Computed values

W₃Nb₃Al₂C₄ (P3m1) (same cell size and shape as Ti₃Nb₃Al₂C₄) was studied in r²SCAN, where its N(E) within ~0.4 eV of E_F equals 0.471 states/eV per atom.
Within GFN1-xTB (tight binding), Mo₃ReS₈ (Pm) (-0.8% isotropic strain within the (001) plane) (remark: doubtful: it relaxed to a cell whose proportions differ from the given one's by over 8%) is found to have a N(E) within ~0.4 eV of E_F of 0.231 states/eV per atom, an E(ε) − E(0) of 1.351 meV atom⁻¹ and a mean in-plane stress σ_∥ (positive = tensile) of -1.471 GPa.
Pb₃SiS₈ (R-3m) (+1.6% isotropic strain within the (0001) plane) was studied in LDA, where its N(E) within ~0.4 eV of E_F equals 0.345 states/eV per atom, its E(ε) − E(0) equals 1.818 meV atom⁻¹ and its mean in-plane stress σ_∥ (positive = tensile) equals 0.836 GPa.
Pd₇Se₂ (P2₁/c) was studied in LDA, where its N(E) within ~0.4 eV of E_F equals 0.561 states/eV per atom.
TiCo₆Ge₆ (P6/mmm) (-4.5% biaxial (0001) strain at constant perpendicular cell length) was studied in LDA, where its N(E) within ~0.4 eV of E_F equals 0.727 states/eV per atom.
Within GFN1-xTB (tight binding), CoNb₃S₆ (P6₃22) (-3% isotropic strain within the (0001) plane) is found to have a N(E) within ~0.4 eV of E_F of 0.715 states/eV per atom, an E(ε) − E(0) of 11.34 meV atom⁻¹ and a mean in-plane stress σ_∥ (positive = tensile) of -4.475 GPa.
Within AM05, V3O4 (Fd-3m) (-1.2% biaxial strain in the (001) plane) is found to have a N(E) within ~0.4 eV of E_F of 0.870 states/eV per atom, a degree of spin polarisation around E_F of 59.35 % and a max. atomic spin moment m_s of 2.166 Bohr magnetons.
WTi₂VO₈ (C2/m) (+1% biaxial (010) strain at constant perpendicular cell length) was studied in GGA-PBE, where its N(E) within ~0.4 eV of E_F equals 0.467 states/eV per atom, its degree of spin polarisation around E_F equals 52.49 %, its max. atomic spin moment m_s equals 1.797 Bohr magnetons, its E(ε) − E(0) equals 2.677 meV atom⁻¹ and its mean in-plane stress σ_∥ (positive = tensile) equals 4.302 GPa.
Within GGA-PBE, Zr₁₀SiAsSb₆ (P-31m) ([0001] axis strained uniaxially by -1%) is found to have a N(E) within ~0.4 eV of E_F of 0.481 states/eV per atom.
CoNi₂B₃ (C2/m) (at p = 6 GPa) was studied in rSCAN, where its N(E) within ~0.4 eV of E_F equals 0.335 states/eV per atom.
Within GGA-PBEsol, Ta₅NbV₂C₈ (P2/m) is found to have a N(E) within ~0.4 eV of E_F of 0.387 states/eV per atom.
Re2MoO9 (Cmmm) was studied in GGA-PBE (remark: doubtful), where its N(E) within ~0.4 eV of E_F equals 0.303 states/eV per atom.
Within PBE+D3(BJ), W₂Ta₂S₃Se₅ (P3m1) is found to have a N(E) within ~0.4 eV of E_F of 0.347 states/eV per atom.
Within MS2, rhodium ditelluride (Pa-3) is found to have a N(E) within ~0.4 eV of E_F of 0.639 states/eV per atom.
Within r²SCAN, Nb₂Ti₃W₃N₈ (P3m1) is found to have a N(E) within ~0.4 eV of E_F of 0.328 states/eV per atom.
Hf₃WGe₃Si₅ (P2) (same cell size and shape as Ti₃WGe₃Si₅) was studied in GGA-PBE, where its N(E) within ~0.4 eV of E_F equals 0.250 states/eV per atom.